DFT results

## MgTi2O4 (magnesium titanium oxide) (space group No. 88)
r2SCAN+U results
avg. Bader charge (Mg): 1.75 e
avg. Bader charge (Ti): 2.03 e
avg. Bader charge (O): -1.45 e

## BiAlO3 (bismuth aluminum oxide) (space group No. 148)
r2SCAN+rVV10 results
avg. Bader charge (Bi): 1.79 e
avg. Bader charge (Al): 2.59 e
avg. Bader charge (O): -1.46 e

## Ba2InTeSe5 (space group No. 36)
r2SCAN+rVV10 results
avg. Bader charge (Ba): 1.47 e
avg. Bader charge (In): 1.09 e
avg. Bader charge (Te): 0.63 e
avg. Bader charge (Se): -0.93 e

## Mg-Pd-Cu compound Mg3Pd4Cu (space group No. 166)
r²SCAN results
avg. Bader charge (Mg): 1.59 e
avg. Bader charge (Pd): -1.20 e
avg. Bader charge (Cu): 0.04 e

## Rb2CdSiS4 (space group No. 70)
r2SCAN+rVV10 results
avg. Bader charge (Rb): 0.85 e
avg. Bader charge (Cd): 0.83 e
avg. Bader charge (Si): 2.67 e
avg. Bader charge (S): -1.30 e

## Ti-Pd-Al compound Ti2Pd3Al (space group No. 65)
r²SCAN results
avg. Bader charge (Ti): 1.31 e
avg. Bader charge (Pd): -1.50 e
avg. Bader charge (Al): 1.89 e

## Y-Co-Ga compound Y12Co6Ga (space group No. 204)
r²SCAN results
avg. Bader charge (Y): 1.24 e
avg. Bader charge (Co): -1.83 e
avg. Bader charge (Ga): -2.44 e

## LaYS2F2 (space group No. 99)
r²SCAN results
avg. Bader charge (La): 2.07 e
avg. Bader charge (Y): 2.19 e
avg. Bader charge (S): -1.29 e
avg. Bader charge (F): -0.84 e

## ordered TiNiCuIn0.5Al0.5 (space group No. 115)
r²SCAN results
avg. Bader charge (Ti): 1.36 e
avg. Bader charge (Ni): -1.24 e
avg. Bader charge (Cu): -0.86 e
avg. Bader charge (In): -0.04 e
avg. Bader charge (Al): 1.53 e

## K2ReH9 (potassium rhenium hydride) (space group No. 189)
r²SCAN results
avg. Bader charge (K): 0.85 e
avg. Bader charge (Re): 1.23 e
avg. Bader charge (H): -0.33 e

## Hf-Rh-Pt compound Hf2RhPt5 (space group No. 55)
r²SCAN results
avg. Bader charge (Hf): 1.97 e
avg. Bader charge (Rh): -0.40 e
avg. Bader charge (Pt): -0.71 e

## Ca2Ni3Ge (calcium nickel germanide) (space group No. 194)
r²SCAN results
avg. Bader charge (Ca): 1.26 e
avg. Bader charge (Ni): -0.62 e
avg. Bader charge (Ge): -0.67 e

## ZrBr3 (space group P63/mcm)
r2SCAN+rVV10 results
avg. Bader charge (Zr): 1.85 e
avg. Bader charge (Br): -0.62 e

## C6H8N2O2 (space group P-1)
r2SCAN+rVV10 results
avg. Bader charge (C): 0.65 e
avg. Bader charge (H): 0.17 e
avg. Bader charge (O): -1.25 e
avg. Bader charge (N): -1.35 e

## LaTi4Se8 (lanthanum titanium selenide) (space group No. 166)
r²SCAN results
avg. Bader charge (La): 1.87 e
avg. Bader charge (Ti): 1.65 e
avg. Bader charge (Se): -1.06 e

## La4Zn3In (space group R-3m)
r²SCAN results
avg. Bader charge (La): 1.13 e
avg. Bader charge (Zn): -1.08 e
avg. Bader charge (In): -1.29 e

## Pd5Cu2Si (palladium copper silicide) (space group No. 55)
r²SCAN results
avg. Bader charge (Pd): -0.31 e
avg. Bader charge (Cu): 0.28 e
avg. Bader charge (Si): 0.99 e

## ZnInGaSeS3 (space group P1)
r²SCAN results
avg. Bader charge (Zn): 0.93 e
avg. Bader charge (In): 1.30 e
avg. Bader charge (Ga): 1.26 e
avg. Bader charge (Se): -0.75 e
avg. Bader charge (S): -0.91 e

## Cr-Co-Ga compound CrCo4Ga3 (space group No. 123)
r²SCAN results
avg. Bader charge (Cr): 0.70 e
avg. Bader charge (Co): -0.39 e
avg. Bader charge (Ga): 0.29 e

## La-Ga-Sn compound LaGa2Sn2 (space group No. 63)
r²SCAN results
avg. Bader charge (La): 1.34 e
avg. Bader charge (Ga): -0.23 e
avg. Bader charge (Sn): -0.44 e

## PdAg2F (palladium silver fluoride) (space group No. 123)
r²SCAN results
avg. Bader charge (Pd): -0.10 e
avg. Bader charge (Ag): 0.42 e
avg. Bader charge (F): -0.74 e

## UPt2Si2 (uranium platinum silicide) (space group No. 12)
r²SCAN results
avg. Bader charge (U): 1.66 e
avg. Bader charge (Pt): -1.24 e
avg. Bader charge (Si): 0.41 e

## Li2HfN2 (space group P-3m1)
r²SCAN results
avg. Bader charge (Li): 0.85 e
avg. Bader charge (Hf): 2.36 e
avg. Bader charge (N): -2.03 e

## Sr-Pd-Ga compound SrPdGa4 (space group No. 51)
r²SCAN results
avg. Bader charge (Sr): 1.35 e
avg. Bader charge (Pd): -1.00 e
avg. Bader charge (Ga): -0.09 e